PBEsol on HSE06 geometries predicts that Sc on Al's site next to Si on Al's site in wurtzite AlN in P63mc (charge 0, spin 1/2, about C1 symmetry, nucleus: Al with 4 N at 1.87 to 1.90 Å, 5.29 Å from the atom with the most spin) (remark: the isotropic part lacks core polarization) has a ²⁷Al isotropic hyperfine coupling constant of 33.7 MHz and a b(²⁷Al) = (A∥ − A_iso)/2 of 0.67 MHz.
PBEsol on HSE06 geometries predicts that technetium on the aluminum site (TcAl) in sapphire (Al2O3) (charge +1, spin 3/2, about C3 symmetry, nucleus: Al with 6 O at 1.82 to 2.01 Å, 2.86 Å from the atom with the most spin, mean of 3 alike) (remark: the isotropic part lacks core polarization) has a ²⁷Al isotropic hyperfine coupling constant of 7.03 MHz and a b(²⁷Al) = (A∥ − A_iso)/2 of 0.88 MHz.